gas-phase ligand exchange RuCp2 + AlCl3 → RuCpCl + AlCpCl2
functional: ωB97X-D3(BJ)
length of the reacting Ru–C bond in the first reactant: 2.17 Å
Mayer bond order of the reacting Ru-C bond in the first reactant: 2.44
Hirshfeld atomic charge on ruthenium in reactant 1: 0.30 e
second reactant's reacting Al–Cl bond length: 2.07 Å
Al–Cl Mayer bond order in the second reactant (reacting bond): 1.27
Hirshfeld charge of the aluminum atom in the second reactant: 0.54 e

quartz (SiO2) [P3_221], boron–fluorine defect pair (B_Si–F_O), net charge 0 e
functional: r²SCAN
remark: such values missed their lab check
initial-state O 1s core-level shift ΔEB with respect to the perfect crystal for the atom at 3.9 Å from the defect centre: -0.01 eV
initial-state O 1s core-level shift ΔEB with respect to the perfect crystal for the atom at 4.2 Å from the defect centre: 0.06 eV
initial-state Si 2p core-level shift ΔEB with respect to the perfect crystal for the atom at 4.6 Å from the defect centre: 0.09 eV

Co substituting for Al at the Σ3 (111)[1-10] symmetric tilt grain boundary in CsCl-type RuAl, 1.62 solute atoms per nm²
functional: r²SCAN + Landauer transport
remark: this method missed its lab check on pure metals' clean boundaries; what a magnetic solute adds depends strongly on the functional; may not be converged
specific resistance for spin-up electrons: 3.76 fΩ m²
spin-down resistance-area product: 3.67 fΩ m²

a Ge dangling bond (backed by two Si and one Ge) near the interface of SiO2 on relaxed Si0.75Ge0.25(001), 1.4 Å into the Si0.75Ge0.25 from interface 1, total charge 0, reaction: Ge• + H2 → Ge-H + H
functional: r²SCAN
remark: one path at one site in one model; the released atom ends up bonded, not free; the reactants have a lower arrangement; only H's modes are counted; the same calculation in HSE06 missed its lab check
zero-point energy contribution to the forward reaction barrier for hydrogen (¹H): -0.157 eV
forward-barrier shift from zero-point motion with deuterium: -0.111 eV
zero-point vibrational energy correction to the reverse activation barrier, ordinary hydrogen (¹H): -0.183 eV
change in reverse barrier height due to zero-point energy, D case: -0.129 eV
zero-point energy contribution to ΔE of reaction, with hydrogen: 0.026 eV
ΔZPE of reaction for D: 0.018 eV

bilayer of MoSSe (S-Mo-Se from the bottom) with its upper layer shifted 7/12 of the cell's long diagonal from AbA AcA stacking, sites lettered from the bottom, anions in capitals, AbA BaB is at 1/3
functional: r²SCAN+rVV10
remark: not checked against measurements
total energy relative to the AbA BaB configuration: 21.35 meV per unit cell
van der Waals gap (distance between facing atomic planes): 3.298 Å
electrostatic potential offset between vacuum plateaus (top minus bottom): 1385.3 mV

P replacing one Rh atom at a depth of 0.8 Å in Si-terminated RhSi(011) (MnP structure), axis convention b < a < c, P relaxes away from the substitutional site
functional: BEEF-vdW on rescaled rev-vdW-DF2 geometries
remark: the same calculation in rev-vdW-DF2 missed its lab check on pure metals; metastable, as the impurity lies lower away from the site; reference state: a whole plane shifted sideways, so it may depend on the slab's size
E_seg (vs. equivalent site 3.3 Å deep, negative when this site is preferred): -1.08 eV

monoclinic ZrO2, indium substituting for zirconium (In_Zr), net charge -1 e
functional: GGA-PBEsol
distance between In and its 4th closest O neighbour: 2.23 Å
bond-stretching force constant k between In and its 4th closest O atom: 2.8 eV/Å²
distance between In and its 5th closest O neighbour: 2.25 Å
bond-stretching force constant k between In and its 5th closest O atom: 2.3 eV/Å²
distance between In and its 6th closest O neighbour: 2.28 Å
bond-stretching force constant k between In and its 6th closest O atom: 1.2 eV/Å²

substrate-free 1L h-BN with one adsorbed K atom
functional: HSE
remark: the electrons may not be bound; lacks dispersion, which matters here; not checked against measurements
binding energy of the free neutral atom to the sheet (positive if bound): 0.01 eV

amorphous Ga2O3, O atom (of those within 4 Å) whose 1s level changes most at interstitial H (charge -1)
functional: LAK on r²SCAN geometries
remark: such values missed their lab check; a learned potential made the glass; some sites aren't minima in HSE06; some sites include a lasting rearrangement of the glass; most sites probably have a lower form
16-site mean of the magnitude of C_Q = eQV_zz/h for O-17: 4.23 MHz
lower end of the range of ¹⁷O C_Q magnitudes across 16 sites: 2.22 MHz
max abs(C_Q) of ¹⁷O over 16 sites: 5.84 MHz
site-to-site variation in the absolute ¹⁷O quadrupole coupling constant C_Q (1σ, 16 sites): 0.99 MHz

wurtzite GaN, iron substituting for gallium (Fe_Ga), neutral charge state, spin moment 5 μB, defect density 1×10²⁰ cm⁻³
functional: r²SCAN + T-matrix and Boltzmann transport
remark: this method missed its lab check; leaves out scattering by the defect's spin or reorientation
κ_lat perpendicular to c at room temperature: 217 W/m·K
lattice thermal conductivity along the c axis at room temperature: 218 W/m·K

hydroxyl-terminated α-Al2O3(0001) at a bridging OH coverage of 15.3 nm⁻², Cl atom (in Cl2HHfO; bonded to Hf; accepting an H bond from O; Cl-Hf 2.43 Å) of the adsorbed product of the step O-HfCl3* + H2O → O-HfCl2(OH)* + HCl (earlier: HfCl4 binds at O-H and loses Cl as HCl), coverage = 0.73/nm2
functional: r²SCAN+rVV10
remark: the product may have lower forms
H-to-acceptor distance in the hydrogen bond received from oxygen: 2.29 Å
perpendicular height above the outermost heavy atom of the adsorbate-free substrate: 2.8 Å

gas-phase dissociative ionization e⁻ + SiMe(NH2)2 → SiMe(NH2)⁺ + NH2 + 2 e⁻
functional: CCSD(T)//ωB97X-D3(BJ)
remark: not checked against measurements
thermochemical onset at 0 K: 10.73 eV

a-HfO2 (6.7 OH/nm²), reaction butanal → C4H7O* + H* (as an enolate), 1.19 nm² supercell, gas pressure 10 Pa
functional: transition-state theory on ωB97M-V//r²SCAN+rVV10
remark: r2SCAN+rVV10 missed its lab check on sticking probabilities; a by-product's leaving isn't counted; one patch of a glass that a learned potential made; the product can fall back, so it assumes a further step that takes 1 s
log10(net TOF / s⁻¹) at 150 °C, without competing reactions: -4.6
log10(net TOF / s⁻¹) at 250 °C, without competing reactions: -5.8
log10(net TOF / s⁻¹) at 350 °C, without competing reactions: -7.0
log10(net TOF / s⁻¹) at 450 °C, without competing reactions: -7.9

hydrolysis of the Ti–O bond in the TiO2 cluster model Ti(OH)3-OTi(OH)3 by H2O in aqueous solution, microsolvated by 3 additional waters, hydrolysis in pure water
functional: B3LYP-D4/C-PCM
remark: this method missed its lab check; the metal has fewer neighbors than in many solids, so may react far more easily than its film; the metal may hold too few waters; ωB97M-V's barriers on metals are below measured ones; forms with a further bridge, which can be much lower, were left out
free energy difference at 25 °C between the two points that fix the ωB97M-V barrier (upper minus lower): 37.6 kJ mol⁻¹

diamond-cubic Ge [Fd-3m], interstitial Fe, charge +1, 3 unpaired electrons, no free-carrier scattering, 1e20 defects/cm³, 300 K, relaxation-time approximation
functional: r²SCAN + T-matrix and Boltzmann transport
remark: this method missed its lab check on dopants that give free carriers; leaves out scattering by the defect's spin or reorientation; rough, as its electronic state depends on the k-points; rough, as an atom is too loosely held to be harmonic
frequency at which the cumulative κL reaches 50% of its total: 1.6 THz
phonon mean free path Λ corresponding to a normalized cumulative thermal conductivity of 50%: 140 nm

zero-bias junction of w-AlN(0001) with O-terminated RuO2(101) on both sides, 8-cation-layer single-domain film, rutile-type RuO2 coherently strained to it
functional: TASK on r²SCAN+rVV10 geometries
remark: not checked against measurements; an electrode reconstructed; an interface reacted
internal electric field along the film normal (positive along the polarization): -8.5 MV/cm

tetragonal GeO2, antimony substituting for germanium (Sb_Ge), BTE-RTA, T = 300 K, q = +1, n_def = 1e20 cm⁻³, carrier-phonon scattering not included
functional: HSE06 (partly with r²SCAN force constants) + T-matrix and Boltzmann transport
remark: the same calculation in r2SCAN missed its lab check on dopants that give free carriers; the defect's scattering is probably a little low
frequency at which the cumulative κL reaches 50% of its total: 3.9 THz
phonon mean free path Λ corresponding to a normalized cumulative thermal conductivity of 50%: 70 nm

the reaction CHOH* → COH* + H* on Rh(211)
functional: r²SCAN+rVV10//rev-vdW-DF2
remark: not checked against measurements; the slab's lower magnetic state isn't used
ΔEr (each adsorbed species calculated separately): -0.51 eV

HF-induced Si–H bond breaking in the silicon model cluster Si(SiH3)3–H in water, explicit solvation by 3 extra waters, 1 molar etchant, direct channel, not via an adduct
functional: PBE0-D3(BJ)/SMD//B3LYP-D4
remark: this method missed its lab check
ΔG of the reactant complex vs. separated reactants (25 °C): 31.5 kJ mol⁻¹
free energy change at 25 °C from the separate reactants to the transition state for Si-F bond making, Si-H bond breaking and 4 H transfers: 106.4 kJ mol⁻¹
free energy of the product complex with respect to the isolated reactants at 25 °C: -2.5 kJ mol⁻¹

gaseous AsOCl, name: chlorooxoarsenic
functional: binary-encounter-Bethe (BEB) theory on Hartree-Fock orbitals with an ωB97M-V threshold
remark: not checked against measurements
Maxwellian EII rate coefficient at kT_e = 2 eV: 1.1e-16 m³/s
Maxwellian EII rate coefficient at kT_e = 3 eV: 1.1e-15 m³/s
Maxwellian EII rate coefficient at kT_e = 5 eV: 8.6e-15 m³/s
Maxwellian EII rate coefficient at kT_e = 10 eV: 4.9e-14 m³/s

orthorhombic antipolar ZrO2 (space group No. 61, Pbca) containing scandium on 6.25% of its cation sites and charge-balancing oxygen vacancies on 1.56% of its O sites, epitaxially strained to the (001) plane of the polar phase at +3% biaxial strain, in its own lowest-energy orientation, single Zr30Sc2O63 SQS
functional: r²SCAN
remark: not checked against measurements
film energy relative to the polar orthorhombic phase (Pca2_1) film: -15.0 meV per formula unit

Mn substituting for Sc at the Σ5 (210)[001] symmetric tilt grain boundary in L12 Al3Sc, one solute atom per 1.12 nm²
functional: GGA-PBEsol
remark: not checked against measurements
effect of solute on work of separation, per solute atom, Rice-Wang (positive = cohesion-enhancing, negative = embrittling), ground-state solute site on either fracture surface: -0.19 eV

non-crystalline InGaZnO4 formed by cooling at 270 kelvin per picosecond, Ga atom (bonded to 4 O; 3.93 Å from the defect) at an O vacancy holding one H (charge -1; as H on metal; the missing O was bonded to 2 In and 2 Zn; nearest metals Zn at 1.7 Å, Zn at 1.9 Å, In at 2.7 Å, In at 2.7 Å and Ga at 3.2 Å)
functional: LAK on r²SCAN geometries
remark: such values missed their lab check; a learned potential made the glass; metals trap two of the electrons, and in HSE06 such forms are almost never as stable as charge +1; includes a lasting rearrangement of the glass
C_Q (e²qQ/h) of ⁷¹Ga: -23.7 MHz

surface reaction CH3N(CH2)CH2CHN(CH3)CH3_ads → CH3N(CH2)CH2CHN(CH2)CH3_ads + H_ads on CoSi(100), Co/Si termination
functional: RPBE//rev-vdW-DF2
forward barrier Ea,fwd, referenced to the adsorbed reactant: 0.75 eV